Bi3O4Se2Y (Amm2, #38) | HSE | mean distance from Y to its 4 nearest neighbours: 2.274 Å